First-principles data

When Ir_2 cluster on monolayer MoTe₂ (best structure from the search, no reaction with the substrate) is calculated with r²SCAN+rVV10 (remark: this method missed its lab check; rests on an intact structure that is metastable against reacting with the surface), the average adatom–adatom binding energy per atom of the cluster, isolated-adatom reference (positive = attractive) is 0.20 eV, the energy cost of splitting off one atom as an isolated adatom is 0.39 eV, the formation energy per atom with respect to bulk metal is 3.95 eV and the average energy per atom needed to remove all atoms of the cluster from the surface to vacuum as free atoms is 3.63 eV. When a 2-atom Mo cluster on bare GaAs(110) (lowest form found, including any reaction with the surface) is calculated with r²SCAN+rVV10 (remark: this method missed its lab check; it reacts with the surface, and a lower structure may well be missing), the average adatom–adatom binding energy per atom of the cluster, isolated-adatom reference (positive = attractive) is 0.54 eV, the formation energy per atom with respect to bulk metal is 2.56 eV and the average energy per atom needed to remove all atoms of the cluster from the surface to vacuum as free atoms is 3.43 eV. When a supported Sb_4 cluster on bare α-Al₂O₃(0001) (best structure from the search, no reaction with the substrate) is calculated with HSE06+D3(BJ)//r²SCAN+rVV10 (remark: the same calculation in r2SCAN+rVV10 missed its lab check), the average adatom–adatom binding energy per atom of the cluster, isolated-adatom reference (positive = attractive) is 1.49 eV, the average energy per atom needed to remove all atoms of the cluster from the surface to vacuum as free atoms is 2.67 eV and the dissociation energy into adsorbed 2-atom and 2-atom clusters is 1.69 eV. When a 3-atom Pd cluster on bare NiSi(010), in the setting Pnma, whose b is the shortest axis (putative ground state, reactive adsorption included) is calculated with r²SCAN+rVV10 (remark: this method missed its lab check; may include a change of the surface itself; it reacts with the surface, and a lower structure may well be missing; the thin slab distorts; the surface is metastable, as it has a lower form), the average adatom–adatom binding energy per atom of the cluster, isolated-adatom reference (positive = attractive) is 0.11 eV and the average energy per atom needed to remove all atoms of the cluster from the surface to vacuum as free atoms is 5.45 eV. We ran PBEsol on a 3-atom Rh cluster on bare TiN(111), ending in Ti (lowest form found, unreacted with the surface) (remark: the same calculation in r2SCAN+rVV10 missed its lab check; includes a change of the slab's own moment; the slab's magnetism may be an artefact) and found that its average adatom–adatom binding energy per atom of the cluster, isolated-adatom reference (positive = attractive) is 0.10 eV, its energy cost of splitting off one atom as an isolated adatom is 0.21 eV, its formation energy per atom with respect to bulk metal is -0.51 eV and its average energy per atom needed to remove all atoms of the cluster from the surface to vacuum as free atoms is 7.19 eV. When Sn_2/θ-TaN(0001)-Ta (clean surface, Ta-terminated) (best structure from the search, no reaction with the substrate) is calculated with PBEsol (remark: the same calculation in r2SCAN+rVV10 missed its lab check), the average adatom–adatom binding energy per atom of the cluster, isolated-adatom reference (positive = attractive) is 0.19 eV and the energy cost of splitting off one atom as an isolated adatom is 0.38 eV. When Pt cluster with 2 atoms on a free-standing MoS₂ single layer containing V_S at one in 16 top S sites (best structure from the search, no reaction with the substrate) is calculated with r²SCAN+rVV10 (remark: this method missed its lab check; each separated part has a vacancy of its own; a much lower form may have been missed; the flat form isn't level), the average adatom–adatom binding energy per atom of the cluster, isolated-adatom reference (positive = attractive) is -1.19 eV and the energy cost of splitting off one atom as an isolated adatom is -2.37 eV. We ran RPBE on 4-atom tantalum cluster on the (111) surface of copper (best structure from the search, no reaction with the substrate) (remark: the same calculation in r2SCAN+rVV10 missed its lab check) and found that its average adatom–adatom binding energy per atom of the cluster, isolated-adatom reference (positive = attractive) is 2.12 eV, its formation energy per atom with respect to bulk metal is 2.02 eV, its average energy per atom needed to remove all atoms of the cluster from the surface to vacuum as free atoms is 5.45 eV and its dissociation energy into adsorbed 2-atom and 2-atom clusters is 3.63 eV. We ran RPBE on 6-atom aluminum cluster on the (111) surface of silver (best structure from the search, no reaction with the substrate) (remark: the same calculation in r2SCAN+rVV10 missed its lab check) and found that its average adatom–adatom binding energy per atom of the cluster, isolated-adatom reference (positive = attractive) is 0.76 eV, its energy cost of splitting off one atom as an isolated adatom is 1.09 eV, its formation energy per atom with respect to bulk metal is 0.37 eV, its average energy per atom needed to remove all atoms of the cluster from the surface to vacuum as free atoms is 2.79 eV, its dissociation energy into adsorbed 4-atom and 2-atom clusters is 1.50 eV and its dissociation energy into adsorbed 3-atom and 3-atom clusters is 1.67 eV. When Cu_5/(2×2)-O/Ru(0001) (θ_O = 0.25 ML, O at hcp sites) (best structure from the search, no reaction with the substrate) is calculated with RPBE (remark: the same calculation in r2SCAN+rVV10 missed its lab check; rests on an intact structure that is metastable against reacting with the surface), the average adatom–adatom binding energy per atom of the cluster, isolated-adatom reference (positive = attractive) is 0.21 eV, the energy cost of splitting off one atom as an isolated adatom is 0.29 eV, the formation energy per atom with respect to bulk metal is 0.51 eV, the average energy per atom needed to remove all atoms of the cluster from the surface to vacuum as free atoms is 2.52 eV and the dissociation energy into adsorbed 3-atom and 2-atom clusters is 0.47 eV. When a 2-atom W cluster on bare β-Si3N4(0001) (lowest form found, unreacted with the surface) is calculated with PBEsol (remark: the same calculation in r2SCAN+rVV10 missed its lab check; an atom lies within the surface; rests on an intact structure that is metastable against reacting with the surface; the surface is metastable, as it has a lower form), the average adatom–adatom binding energy per atom of the cluster, isolated-adatom reference (positive = attractive) is 0.28 eV, the energy cost of splitting off one atom as an isolated adatom is 0.56 eV, the formation energy per atom with respect to bulk metal is 1.45 eV and the average energy per atom needed to remove all atoms of the cluster from the surface to vacuum as free atoms is 7.70 eV. We ran rev-vdW-DF2 on In_5 supported on Si(100)(2×1)-H, two H per dimer (one on each dimer atom) (best structure from the search, no reaction with the substrate) (remark: the same calculation in r2SCAN+rVV10 missed its lab check; a larger cell may hold a lower, longer shape; rests on an intact structure that is metastable against reacting with the surface; a cluster reacted with the surface in this method; the flat form isn't level) and found that its average adatom–adatom binding energy per atom of the cluster, isolated-adatom reference (positive = attractive) is 0.44 eV, its energy cost of splitting off one atom as an isolated adatom is 0.55 eV, its average energy per atom needed to remove all atoms of the cluster from the surface to vacuum as free atoms is 1.54 eV and its dissociation energy into adsorbed 3-atom and 2-atom clusters is 0.77 eV. We ran r²SCAN+rVV10 on Ru_3 on Mo(110)-(2×1)-O (0.5 ML, threefold hollow sites) (putative ground state, reactive adsorption included) (remark: this method missed its lab check; it reacts with the surface, and a lower structure may well be missing) and found that its average adatom–adatom binding energy per atom of the cluster, isolated-adatom reference (positive = attractive) is 0.71 eV, its formation energy per atom with respect to bulk metal is 1.27 eV and its average energy per atom needed to remove all atoms of the cluster from the surface to vacuum as free atoms is 5.40 eV. When a 6-atom Ta cluster on the bare TiC(100) surface (best structure from the search, no reaction with the substrate) is calculated with RPBE (remark: the same calculation in r2SCAN+rVV10 missed its lab check; a larger cell may hold a lower, longer shape), the average adatom–adatom binding energy per atom of the cluster, isolated-adatom reference (positive = attractive) is 1.08 eV, the formation energy per atom with respect to bulk metal is 1.37 eV, the average energy per atom needed to remove all atoms of the cluster from the surface to vacuum as free atoms is 6.10 eV and the dissociation energy into adsorbed 4-atom and 2-atom clusters is 2.04 eV. When a 2-atom Mo cluster on α-cristobalite SiO2(101) with 4.9 F per nm² (lowest form found, unreacted with the surface) is calculated with rev-vdW-DF2 (remark: the same calculation in r2SCAN+rVV10 missed its lab check; rests on an intact structure that is metastable against reacting with the surface; a cluster changed between flat and heaped in this method), the average adatom–adatom binding energy per atom of the cluster, isolated-adatom reference (positive = attractive) is 2.19 eV and the energy cost of splitting off one atom as an isolated adatom is 4.37 eV. When Co_2/m-HfO₂(-111) (clean surface) (best structure from the search, no reaction with the substrate) is calculated with r²SCAN+rVV10 (remark: this method missed its lab check; rests on an intact structure that is metastable against reacting with the surface), the average adatom–adatom binding energy per atom of the cluster, isolated-adatom reference (positive = attractive) is 0.66 eV and the energy cost of splitting off one atom as an isolated adatom is 1.32 eV. When an adsorbed Pt5 cluster on otherwise adsorbate-free wurtzite ZnO(10-10) (best structure from the search, no reaction with the substrate) is calculated with rev-vdW-DF2 (remark: the same calculation in r2SCAN+rVV10 missed its lab check), the average adatom–adatom binding energy per atom of the cluster, isolated-adatom reference (positive = attractive) is 1.34 eV and the formation energy per atom with respect to bulk metal is 1.55 eV. We ran rev-vdW-DF2 on Pd_3 cluster on monolayer WSe₂ (best structure from the search, no reaction with the substrate) (remark: the same calculation in r2SCAN+rVV10 missed its lab check) and found that its average adatom–adatom binding energy per atom of the cluster, isolated-adatom reference (positive = attractive) is 0.23 eV, its energy cost of splitting off one atom as an isolated adatom is 0.55 eV, its formation energy per atom with respect to bulk metal is 1.83 eV and its average energy per atom needed to remove all atoms of the cluster from the surface to vacuum as free atoms is 2.19 eV. When a 3-atom Au cluster on graphene (lowest form found, unreacted with the surface) is calculated with PBEsol (remark: the same calculation in r2SCAN+rVV10 missed its lab check), the average adatom–adatom binding energy per atom of the cluster, isolated-adatom reference (positive = attractive) is 1.33 eV, the energy cost of splitting off one atom as an isolated adatom is 1.31 eV, the formation energy per atom with respect to bulk metal is 2.00 eV and the average energy per atom needed to remove all atoms of the cluster from the surface to vacuum as free atoms is 1.74 eV. When a 5-atom Rh cluster on the bare NiAl(110) surface (best structure from the search, no reaction with the substrate) is calculated with RPBE (remark: the same calculation in r2SCAN+rVV10 missed its lab check), the average adatom–adatom binding energy per atom of the cluster, isolated-adatom reference (positive = attractive) is 0.31 eV, the formation energy per atom with respect to bulk metal is 0.57 eV, the average energy per atom needed to remove all atoms of the cluster from the surface to vacuum as free atoms is 4.42 eV and the dissociation energy into adsorbed 3-atom and 2-atom clusters is 0.53 eV. When a 5-atom Ni cluster on W(110) (lowest form found, unreacted with the surface) is calculated with RPBE (remark: the same calculation in r2SCAN+rVV10 missed its lab check), the average adatom–adatom binding energy per atom of the cluster, isolated-adatom reference (positive = attractive) is 0.17 eV, the energy cost of splitting off one atom as an isolated adatom is 0.23 eV, the formation energy per atom with respect to bulk metal is -0.35 eV, the average energy per atom needed to remove all atoms of the cluster from the surface to vacuum as free atoms is 4.48 eV and the dissociation energy into adsorbed 3-atom and 2-atom clusters is 0.30 eV. We ran rev-vdW-DF2 on a 3-atom Au cluster on single-layer hexagonal BN (best structure from the search, no reaction with the substrate) (remark: the same calculation in r2SCAN+rVV10 missed its lab check) and found that its average adatom–adatom binding energy per atom of the cluster, isolated-adatom reference (positive = attractive) is 1.19 eV, its energy cost of splitting off one atom as an isolated adatom is 1.01 eV, its formation energy per atom with respect to bulk metal is 1.80 eV and its average energy per atom needed to remove all atoms of the cluster from the surface to vacuum as free atoms is 1.57 eV. We ran PBEsol on Ti_3 cluster on monolayer WS₂ (best structure from the search, no reaction with the substrate) (remark: the same calculation in r2SCAN+rVV10 missed its lab check; rests on an intact structure that is metastable against reacting with the surface; a cluster reacted with the surface in this method) and found that its average adatom–adatom binding energy per atom of the cluster, isolated-adatom reference (positive = attractive) is 1.71 eV, its energy cost of splitting off one atom as an isolated adatom is 3.49 eV, its formation energy per atom with respect to bulk metal is 1.60 eV and its average energy per atom needed to remove all atoms of the cluster from the surface to vacuum as free atoms is 4.22 eV. We ran r²SCAN+rVV10 on In_4 on tetragonal W₂N (β-Mo₂N type), clean (001) surface (best structure from the search, no reaction with the substrate) (remark: this method missed its lab check; the program warned about an electronic state; the slab's magnetism may be an artefact; the surface is metastable, as it has a lower form) and found that its average adatom–adatom binding energy per atom of the cluster, isolated-adatom reference (positive = attractive) is 0.02 eV, its energy cost of splitting off one atom as an isolated adatom is 0.04 eV, its average energy per atom needed to remove all atoms of the cluster from the surface to vacuum as free atoms is 3.53 eV and its dissociation energy into adsorbed 2-atom and 2-atom clusters is 0.52 eV. When a 6-atom Ag cluster on bare WC(0001), ending in W (lowest form found, unreacted with the surface) is calculated with PBEsol (remark: the same calculation in r2SCAN+rVV10 missed its lab check; a larger cell may hold a lower, longer shape), the average adatom–adatom binding energy per atom of the cluster, isolated-adatom reference (positive = attractive) is 0.14 eV, the energy cost of splitting off one atom as an isolated adatom is 0.23 eV, the formation energy per atom with respect to bulk metal is -0.08 eV, the average energy per atom needed to remove all atoms of the cluster from the surface to vacuum as free atoms is 3.16 eV, the dissociation energy into adsorbed 4-atom and 2-atom clusters is 0.49 eV and the dissociation energy into adsorbed 3-atom and 3-atom clusters is 0.48 eV. When a 5-atom W cluster on the bare GaN(10-10) surface (best structure from the search, no reaction with the substrate) is calculated with rev-vdW-DF2 (remark: the same calculation in r2SCAN+rVV10 missed its lab check; a larger cell may hold a lower, longer shape; rests on an intact structure that is metastable against reacting with the surface), the average adatom–adatom binding energy per atom of the cluster, isolated-adatom reference (positive = attractive) is 1.30 eV, the energy cost of splitting off one atom as an isolated adatom is 2.12 eV, the formation energy per atom with respect to bulk metal is 2.47 eV, the average energy per atom needed to remove all atoms of the cluster from the surface to vacuum as free atoms is 6.26 eV and the dissociation energy into adsorbed 3-atom and 2-atom clusters is 2.70 eV. We ran rev-vdW-DF2 on a 3-atom Mo cluster on the bare AlN(10-10) surface (best structure from the search, no reaction with the substrate) (remark: the same calculation in r2SCAN+rVV10 missed its lab check) and found that its average adatom–adatom binding energy per atom of the cluster, isolated-adatom reference (positive = attractive) is 1.66 eV, its energy cost of splitting off one atom as an isolated adatom is 2.12 eV, its formation energy per atom with respect to bulk metal is 2.34 eV and its average energy per atom needed to remove all atoms of the cluster from the surface to vacuum as free atoms is 4.42 eV. When a 3-atom W cluster on 4H-SiC(0001), with one H on each top Si atom (lowest form found, including any reaction with the surface) is calculated with r²SCAN+rVV10 (remark: this method missed its lab check; it reacts with the surface, and a lower structure may well be missing), the average adatom–adatom binding energy per atom of the cluster, isolated-adatom reference (positive = attractive) is 2.02 eV, the formation energy per atom with respect to bulk metal is 3.52 eV and the average energy per atom needed to remove all atoms of the cluster from the surface to vacuum as free atoms is 4.84 eV. When Sn_6 on clean β-Mo₂N(001) (best structure from the search, no reaction with the substrate) is calculated with PBEsol (remark: the same calculation in r2SCAN+rVV10 missed its lab check), the average adatom–adatom binding energy per atom of the cluster, isolated-adatom reference (positive = attractive) is -0.20 eV, the energy cost of splitting off one atom as an isolated adatom is -0.64 eV, the dissociation energy into adsorbed 4-atom and 2-atom clusters is -0.02 eV and the dissociation energy into adsorbed 3-atom and 3-atom clusters is -0.18 eV. We ran r²SCAN+rVV10 on 4-atom Pt cluster on the Pt(111) surface (best structure from the search, no reaction with the substrate) (remark: this method missed its lab check; the program warned about an electronic state) and found that its average adatom–adatom binding energy per atom of the cluster, isolated-adatom reference (positive = attractive) is 0.37 eV, its energy cost of splitting off one atom as an isolated adatom is 0.43 eV, its formation energy per atom with respect to bulk metal is 0.90 eV, its average energy per atom needed to remove all atoms of the cluster from the surface to vacuum as free atoms is 5.21 eV and its dissociation energy into adsorbed 2-atom and 2-atom clusters is 0.85 eV. When Mo_n (n = 6) on bare rutile-phase TiO₂(110) (best structure from the search, no reaction with the substrate) is calculated with HSE06+D3(BJ)//r²SCAN+rVV10 (remark: the same calculation in r2SCAN+rVV10 missed its lab check; the program warned about an electronic state; depends on the slab's thickness), the average adatom–adatom binding energy per atom of the cluster, isolated-adatom reference (positive = attractive) is 1.55 eV, the average energy per atom needed to remove all atoms of the cluster from the surface to vacuum as free atoms is 3.79 eV and the dissociation energy into adsorbed 4-atom and 2-atom clusters is 2.30 eV.